Simulation summary

When YSb2O4Cl [P4/mmm, no. 123] is calculated with MACE-MPA-0 (machine-learned potential), the heat of formation is -2.2 eV atom⁻¹.

We ran vdW-DF3-opt1 on CCl4 [C2/c] (at 8 GPa) and found that its average volume per atom is 17 Å³/atom.

When fluorite-type FeSi2 is calculated with HSE06 hybrid DFT, the DOS within ~0.2 eV of EF is 0.604 states/eV per atom and the average vF is 6.774 10⁵ m/s.

When SrCuMnGe2 [F222, no. 22] (ordered, space group F222) is calculated with HSE06 hybrid DFT (remark: not the ground state), the DOS within ~0.4 eV of EF is 0.213 states/eV per atom, the spin polarisation in the vicinity of the Fermi level is 30.33 % and the maximum atom-resolved spin moment is 3.967 μB.

We ran r2SCAN meta-GGA on Ta4Ru2NiAl9 [P4mm, no. 99] and found that its DOS within ~0.4 eV of EF is 0.628 states/eV per atom.

When Ta3V4 [I4/mmm, no. 139] is calculated with r2SCAN meta-GGA, the elastic constant C33 is 275.8 GPa, the elastic constant C44 is 34.76 GPa, the Hill-averaged Poisson ratio is 0.397, the polycrystalline longitudinal sound velocity is 4.687 km s⁻¹, the S-wave velocity of the polycrystalline material is 1.938 km s⁻¹ and the Debye temperature (elastic) is 262.6 K.

We ran r2SCAN meta-GGA on Nb2MoIrO8 [Imm2, no. 44] and found that its heat of formation is -2.2 eV atom⁻¹.

We ran mTASK on NiTiO3 [R-3] (R-3 order with 62% unlike pairs) (remark: not the ground state) and found that its maximum atom-resolved spin moment is 1.711 μB. As measured, NiTiO3 (trigonal, R-3) has an ordered moment of 2.2 μB (for Ni, 4.2 K).

When B2 NiHf is calculated with MACE-MPA-0 (machine-learned potential), the average volume per atom is 16 Å³/atom.

We ran DFT (PBEsol) on HfCu2 [I4/mmm, no. 139] (in the HfAu2 lattice) and found that its DOS within ~0.2 eV of EF is 0.596 states/eV per atom and its average vF is 2.659 10⁵ m/s.

We ran LAK on L12 Mn3Ge [Pm-3m] and found that its net spin moment is 2.4 μ_B/atom. Experimentally, Mn3Ge (D0_22, I4/mmm) has a saturation moment per atom of 0.23 μB (298 K, composition Mn3.4Ge).

When BaTaP2 [R-3m, no. 166] is calculated with HSE06 hybrid DFT, the elastic constant C13 is 65.50 GPa, the elastic constant C33 is 183.1 GPa, the elastic constant C44 is 82.05 GPa, the Hill-averaged Poisson ratio is 0.252, the polycrystalline longitudinal sound velocity is 4.814 km s⁻¹ and the S-wave velocity of the polycrystalline material is 2.771 km s⁻¹.

We ran DFT-LDA on Ti4CoCu3 [I4mm] (remark: doubtful: it includes the strain energy of another functional's geometry) and found that its heat of formation is -0.1 eV atom⁻¹.

We ran evGW0@r2SCAN on Al2ClBr5 [Pm] (remark: doubtful: differences from other cells or methods may come from unequal k-meshes, smearings or other settings) and found that its theoretical band-gap energy is 7.1 eV.

We ran r2SCAN meta-GGA on InCdBi [Pnma] and found that its ρ is 8.687 g/cc, its avg. NN distance rNN is 3.128 Å, its unit cell dimension a is 9.567 Å, its cell parameter along the b axis is 3.232 Å, its c lattice constant is 10.79 Å and its average of the 10 shortest interatomic distances from the Cd site is 3.274 Å.

We ran PET-OMAD-S (machine-learned potential) on Pb4MgS5 [I4, no. 79] and found that its average volume per atom is 24 Å³/atom.